{"compound": "tetragonal Pb2CdBeAs4", "space_group": "I-42m, #121", "method": "TPSS", "near-Fermi-level density of states (DOS, window half-width ≈ 0.4 eV) [states/eV per atom]": 0.188}
{"compound": "tetragonal InCuPt2", "space_group": "I4/mmm, #139", "system": "neutral vacant In site (VIn), 32-atom simulation cell, with respect to the elemental phases", "method": "SevenNet-l3i5 (machine-learned potential)", "ΔEf [eV]": 2.5}
{"compound": "hexagonal Mg3BN3 (magnesium boronitride)", "space_group": "P63/mmc, #194", "system": "Ge replacing B (GeB), 25% Ge-doped", "method": "r2SCAN meta-GGA", "a-axis length [Å]": 3.537, "unit-cell edge length c [Å]": 16.40, "average of the 2 shortest interatomic distances from the doping site [Å]": 1.778, "atomic volume change ΔΩ/Ω0 [%]": 2.585}
{"compound": "(010) monoclinic Sn4Au4Cu3Ag surface", "space_group": "C2/m, #12", "system": "19.6 Å thick film", "method": "HISS", "work function φ [eV]": 4.7}
{"compound": "orthorhombic CuNiRuTa", "space_group": "Pmmm, #47", "method": "r2SCAN meta-GGA", "near-Fermi-level density of states (DOS, window half-width ≈ 0.4 eV) [states/eV per atom]": 0.341}
{"compound": "NaLiMnI2Br2", "space_group": "C2", "method": "GGA-PBEsol", "speed of sound (longitudinal, polycrystalline) [km/s]": 1.951, "aggregate shear-wave velocity VS [km/s]": 1.090, "θD from elastic constants [K]": 113.5}
{"compound": "tetragonal CuHfSc2", "space_group": "P4/mmm, #123", "method": "PET-OMAD-S (machine-learned potential)", "wavenumber of the lowest-lying optical phonon at the Brillouin zone centre (negative if imaginary) [cm-1]": 102.0}
{"compound": "(010) monoclinic Sn2Ni3Sb2 surface", "space_group": "Cm, #8", "system": "6.0 Å thick film", "method": "r2SCAN meta-GGA", "nearest-neighbor distance averaged over all atoms [Å]": 2.528, "film thickness (nucleus to nucleus) [Å]": 4.541, "shortest interatomic distance [Å]": 2.473}